Calculations on trigonal InLiCs₂Cl₆ in P3̄m1, trigonal (uniaxially strained by +1.5% along [11̄00], zero transverse strain) with PET-OMat-S (machine-learned potential) yield a total energy per atom referenced to zero strain of 0.465 meV atom⁻¹ and a σ (uniaxial, tension positive) of 0.307 GPa.

Calculations on ThSi2-type YSi₂ in I4₁/amd, tetragonal (under biaxial strain of +3% in the (110) plane, other dimensions fixed) with PET-OMat-S (machine-learned potential) yield a total energy per atom referenced to zero strain of 19.54 meV atom⁻¹ and a mean in-plane normal stress in the tension-positive convention of 5.118 GPa.

With r2SCAN+D3(BJ), we obtain for hexagonal SnAuLa in P6₃mc, hexagonal ((0001) biaxial strain, ε = +1%) a total energy per atom referenced to zero strain of 2.285 meV atom⁻¹ and a mean in-plane normal stress in the tension-positive convention of 1.385 GPa.

Calculations on cubic SnBaF₆ in Fm3̄m, cubic ((001) biaxial strain, ε = -1.6%) with DFT-r2SCAN yield a total energy per atom referenced to zero strain of 4.886 meV atom⁻¹ and a mean in-plane normal stress in the tension-positive convention of -2.187 GPa.